| Formula | System | Functional | Remark | Result |
|---|---|---|---|---|
| one Kr atom on free-standing graphene with a six-atom hole (one ring) | at the transition state for passing through | r2SCAN+rVV10 | - | distance from the sheet's mid-plane 0.01 Å; lateral distance from the defect's centre 0.00 Å; Bader charge of Kr 0.07 e; shortest distance from the guest Kr to the sheet's C 2.94 Å; widening of the opening (mean in-plane move of the nearest atoms away from the guest) 0.02 Å; largest displacement of an atom of the sheet 0.02 Å |
| one Rh atom on suspended single-layer 1H-MoSe2 with two vertically aligned Se vacancies, one per face | at the highest point of the minimum-energy path through the sheet | r2SCAN+rVV10 | the saddle is unconfirmed | distance from the sheet's mid-plane 0.11 Å; Bader charge of Rh -0.62 e; Hirshfeld moment of Rh 0.09 μB; net spin moment 1 μB; shortest Rh-Mo distance 2.28 Å; deformation energy of the sheet 3.19 eV |
| one Mn atom on suspended single-layer 1H-MoSe2 with two vertically aligned Se vacancies, one per face | at the highest point of the minimum-energy path through the sheet | r2SCAN+rVV10 | the top is a crossing of two electronic states | distance from the sheet's mid-plane 0.38 Å; Bader charge of Mn 0.41 e; Hirshfeld moment of Mn 2.89 μB; net spin moment 1 μB; shortest Mn-Mo distance 2.28 Å; shortest Mn-Se distance 2.49 Å |
| one Bi atom on a free-standing graphene membrane from which one C atom has been removed | at the highest point of the minimum-energy path through the sheet | r2SCAN+rVV10 | - | distance from the sheet's mid-plane 0.30 Å; Bader charge of Bi 1.22 e; shortest Bi-C distance 1.96 Å; deformation energy of the sheet 4.80 eV |
| Cr single atom on free-standing 1H-phase MoS2 monolayer with one Re dopant occupying one Mo site | where the atom settles on the sheet | r2SCAN+rVV10 | this method missed its lab check | distance from the sheet's mid-plane 3.03 Å |
| one Ga atom on free-standing graphene with a six-atom hole (one ring) whose 6 rim atoms are replaced by N | where it lands | r2SCAN+rVV10 | this method missed its lab check | distance from the sheet's mid-plane 0.73 Å |
| one yttrium atom on a free-standing graphene sheet with a four-atom vacancy (a carbon atom and its three bonded neighbours removed) | at the global minimum of the potential energy surface | r2SCAN+rVV10 | - | distance from the sheet's mid-plane 0.44 Å; Bader charge of Y 1.98 e; Hirshfeld moment of Y 0.12 μB; net spin moment 1 μB; shortest Y-C distance 2.33 Å |
| one Mg atom on substrate-free graphene with a V6 hole (one C6 ring removed) and one F attached to each of its 6 rim atoms | where the atom settles on the sheet | r2SCAN+rVV10 | this method missed its lab check | distance from the sheet's mid-plane 1.89 Å |
| one W atom on free-standing pristine monolayer h-BN, at 2% biaxial tension | where it lands | r2SCAN+rVV10 | this method missed its lab check | distance from the sheet's mid-plane 2.64 Å |
| one Zr atom on free-standing monolayer h-BN with a six-atom hole (one ring) | at its deepest site | r2SCAN+rVV10 | - | distance from the sheet's mid-plane 0.00 Å; Bader charge of Zr 1.58 e; Hirshfeld moment of Zr 1.23 μB; net spin moment 2 μB; shortest Zr-N distance 2.19 Å; shortest Zr-B distance 2.43 Å |
| isolated Co atom on suspended single-layer h-BN containing a hexavacancy whose 6 edge atoms are each passivated by one H | at the highest point of the minimum-energy path through the sheet | r2SCAN+rVV10 | - | distance from the sheet's mid-plane 0.36 Å; Bader charge of Co 0.29 e; Hirshfeld moment of Co 1.28 μB; net spin moment 1 μB; shortest Co-H distance 1.62 Å; shortest Co-N distance 2.07 Å |
| one Ne atom on free-standing monolayer 1H-WS2 with two S vacancies, one in each face and as close as they can be | TS geometry for crossing the membrane | r2SCAN+rVV10 | bonds of the sheet break open; new bonds form within the sheet | distance from the sheet's mid-plane 0.01 Å; lateral distance from the defect's centre 0.96 Å; Bader charge of Ne -0.11 e; shortest distance from the guest Ne to the sheet's W 2.27 Å; widening of the opening (mean in-plane move of the nearest atoms away from the guest) 0.73 Å; largest displacement of an atom of the sheet 1.60 Å |
| Nb adatom on free-standing 1H-MoS2 monolayer with a MoS_6 vacancy, one Mo removed with all six nearest S | at the highest point of the minimum-energy path through the sheet | r2SCAN+rVV10 | - | distance from the sheet's mid-plane 0.01 Å; Bader charge of Nb 1.01 e; Hirshfeld moment of Nb 0.13 μB; net spin moment 1 μB; shortest Nb-S distance 2.31 Å; shortest Nb-Mo distance 2.73 Å |
| one Cu atom on free-standing graphene with a single C vacancy, at 2% biaxial tension | where it lands | r2SCAN+rVV10 | this method missed its lab check | distance from the sheet's mid-plane 1.01 Å |
| single-atom Co on a free-standing graphene monolayer with a C divacancy | at the global minimum of the potential energy surface | r2SCAN+rVV10 | - | distance from the sheet's mid-plane 0.01 Å; Bader charge of Co 1.02 e; shortest Co-C distance 1.90 Å |
| single Li adatom on a free-standing pristine 1H-NbS2 monolayer | where the atom settles on the sheet | rev-vdW-DF2 | the same calculation in r2SCAN+rVV10 missed its lab check | distance from the sheet's mid-plane 3.03 Å |
| single sodium atom on free-standing graphene with a divacancy whose 4 rim carbons each carry one H | where the atom settles on the sheet | r2SCAN+rVV10 | this method missed its lab check | distance from the sheet's mid-plane 2.15 Å |
| one Sb atom on suspended single-layer 1H-WS2 with two vertically aligned S vacancies, one per face | where the atom settles on the sheet | r2SCAN+rVV10 | this method missed its lab check | distance from the sheet's mid-plane 2.22 Å |
| one Ti atom on free-standing graphene with a six-atom hole (one ring) whose 6 rim atoms are replaced by N | where it lands | r2SCAN+rVV10 | this method missed its lab check | distance from the sheet's mid-plane 0.00 Å |
| single rhodium atom on free-standing graphene with a divacancy whose 4 rim carbons each carry one H | at the highest point of the minimum-energy path through the sheet | r2SCAN+rVV10 | - | distance from the sheet's mid-plane 1.07 Å; Bader charge of Rh 0.33 e; Hirshfeld moment of Rh 0.35 μB; net spin moment 1 μB; shortest Rh-H distance 1.79 Å; shortest Rh-C distance 2.01 Å |
| one Ga atom on free-standing pristine monolayer 1T-PtS2 | where it lands | r2SCAN+rVV10 | this method missed its lab check | distance from the sheet's mid-plane 3.08 Å |
| one Cu atom on free-standing monolayer 1H-MoS2 with two S vacancies, one in each face and as close as they can be, at 2% biaxial tension | at the transition state for passing through | r2SCAN+rVV10 | - | distance from the sheet's mid-plane 0.00 Å; Bader charge of Cu -0.49 e; Hirshfeld moment of Cu 0.02 μB; net spin moment 1 μB; shortest Cu-Mo distance 2.22 Å; deformation energy of the sheet 2.38 eV |
| one vanadium atom on an unsupported, defect-free monolayer of 1T-PtS2 | where the atom settles on the sheet | r2SCAN+rVV10 | this method missed its lab check | distance from the sheet's mid-plane 0.62 Å |
| single V adatom on a free-standing pristine 1H-WSe2 monolayer | at the highest point of the minimum-energy path through the sheet | r2SCAN+rVV10 | the top is a crossing of two electronic states | distance from the sheet's mid-plane 1.94 Å; Bader charge of V 1.00 e; shortest V-Se distance 2.29 Å; shortest V-W distance 2.34 Å; deformation energy of the sheet 4.41 eV |